{"formula": "Ag substituting for Si at the coincidence interface of Si-terminated CoSi2(111) with Ta-terminated WC-type TaN(0001)", "case": "most stable site, one solute atom per 0.86 nm², matched at 7:12 surface cells, rotated by 10.9°, TaN strained by -2.2% and -2.2%", "xc": "DFT-r2SCAN", "remark": "an idealized interface, with no sites tried inside the TaN", "solute-to-nearest-Co distance for the Ag solute [Å]": 2.51, "solute-to-nearest-Si distance for the Ag solute [Å]": 2.61, "net atomic charge of the Ag solute (Bader) [e]": -0.17, "Ag solute Voronoi volume [Å³]": 15.2}